DFT (r2SCAN) gives Mn substituting for Fe in rhombohedral BiFeO3 [R3c] (1 in 6) a cell parameter a of 5.553 Å, a c lattice constant of 13.83 Å, a doped-site bond distance d_avg, averaged over the 6 nearest neighbours of 2.014 Å and a volume change per atom of -0.034 %.